Calculated properties

formula & space group & method & formation energy from the elements [eV/atom] \\
\hline
Tl2CdSiSe4 & I-42m & r2SCAN+rVV10 & -0.60 \\
WCrNi14 & P4/mmm & r²SCAN & 0.02 \\
SrIn$_{2}$SnBr$_{6}$ & R3 & r2SCAN+rVV10 & -1.20 \\
Eu$_{6}$PoO$_{12}$ & R$\bar{3}$ & r²SCAN & -2.74 \\